{"formula": "Sn2Pb3STe4", "sg": "R3m", "xc": "GGA-PBEsol", "remark": "without LO-TO splitting", "highest optical phonon frequency at Γ [cm⁻¹]": 181}
{"formula": "RhMn5", "sg": "P-62m", "xc": "SevenNet-0 (machine-learned potential)", "remark": "without LO-TO splitting", "highest optical phonon frequency at Γ [cm⁻¹]": 297}
{"formula": "Sn6InCu3Au2", "sg": "R-3", "xc": "GGA-PBEsol", "remark": "without LO-TO splitting", "highest optical phonon frequency at Γ [cm⁻¹]": 215}
{"formula": "ordered Ga0.4Al0.6P0.2As0.8", "sg": "R3m", "xc": "GGA-PBEsol", "remark": "without LO-TO splitting", "highest optical phonon frequency at Γ [cm⁻¹]": 433}
{"formula": "Mg4IrRh3", "sg": "R-3m", "xc": "SevenNet-l3i5 (machine-learned potential)", "remark": "without LO-TO splitting", "highest optical phonon frequency at Γ [cm⁻¹]": 307}
{"formula": "Pd3W", "sg": "Pmmn", "xc": "EAM (force field)", "remark": "without LO-TO splitting", "highest optical phonon frequency at Γ [cm⁻¹]": 188}
{"formula": "SrLaAuGe", "sg": "F-43m", "xc": "GGA-PBEsol", "remark": "without LO-TO splitting", "highest optical phonon frequency at Γ [cm⁻¹]": 136}
{"formula": "In2PtIrMg4", "sg": "P-6m2", "xc": "GGA-PBEsol", "remark": "without LO-TO splitting", "highest optical phonon frequency at Γ [cm⁻¹]": 308}
{"formula": "BaGeOsO6", "sg": "P312", "xc": "MACE-MPA-0 (machine-learned potential)", "remark": "without LO-TO splitting", "highest optical phonon frequency at Γ [cm⁻¹]": 683}
{"formula": "ZrMnS3", "sg": "P21/m", "xc": "MACE-MPA-0 (machine-learned potential)", "remark": "without LO-TO splitting", "highest optical phonon frequency at Γ [cm⁻¹]": 327}
{"formula": "Al4Pt2RhRu", "sg": "P4mm", "xc": "GGA-PBEsol", "remark": "without LO-TO splitting", "highest optical phonon frequency at Γ [cm⁻¹]": 407}
{"formula": "Pd3Ni7", "sg": "C2/m", "xc": "PET-OMat-S (machine-learned potential)", "remark": "without LO-TO splitting", "highest optical phonon frequency at Γ [cm⁻¹]": 261}
{"formula": "Zn3Au2Sc2", "sg": "C2/m", "xc": "PET-OMAD-S (machine-learned potential)", "remark": "without LO-TO splitting", "highest optical phonon frequency at Γ [cm⁻¹]": 224}
{"formula": "AgCa2N", "sg": "Cmcm", "xc": "GGA-PBEsol", "remark": "without LO-TO splitting", "highest optical phonon frequency at Γ [cm⁻¹]": 458}
{"formula": "CoZr2Si", "sg": "Pmc21", "xc": "SevenNet-l3i5 (machine-learned potential)", "remark": "without LO-TO splitting", "highest optical phonon frequency at Γ [cm⁻¹]": 339}
{"formula": "Ba3Sc2Bi4", "sg": "C2/m", "xc": "r²SCAN", "remark": "without LO-TO splitting", "highest optical phonon frequency at Γ [cm⁻¹]": 246}
{"formula": "In2AgNaTe4", "sg": "I-42m", "xc": "PET-OMat-S (machine-learned potential)", "remark": "without LO-TO splitting", "highest optical phonon frequency at Γ [cm⁻¹]": 177}
{"formula": "CrAsTe", "sg": "Pca21", "xc": "GGA-PBEsol", "remark": "without LO-TO splitting", "highest optical phonon frequency at Γ [cm⁻¹]": 260}
{"formula": "Sc2CoAs", "sg": "Amm2", "xc": "PET-OMat-S (machine-learned potential)", "remark": "without LO-TO splitting", "highest optical phonon frequency at Γ [cm⁻¹]": 253}
{"formula": "Pb2CdSSe2", "sg": "I4mm", "xc": "GGA-PBEsol", "remark": "without LO-TO splitting", "highest optical phonon frequency at Γ [cm⁻¹]": 197}
{"formula": "MnPdLaGe2", "sg": "I-4m2", "xc": "SevenNet-l3i5 (machine-learned potential)", "remark": "without LO-TO splitting", "highest optical phonon frequency at Γ [cm⁻¹]": 199}
{"formula": "Pt6ScMg8", "sg": "R-3", "xc": "GGA-PBEsol", "remark": "without LO-TO splitting", "highest optical phonon frequency at Γ [cm⁻¹]": 317}
{"formula": "CoFe3Mn3", "sg": "R3m", "xc": "PET-OMat-S (machine-learned potential)", "remark": "not the ground state; without LO-TO splitting", "highest optical phonon frequency at Γ [cm⁻¹]": 264}
{"formula": "SnMg7", "sg": "I4/mmm", "xc": "MACE-MPA-0 (machine-learned potential)", "remark": "without LO-TO splitting", "highest optical phonon frequency at Γ [cm⁻¹]": 203}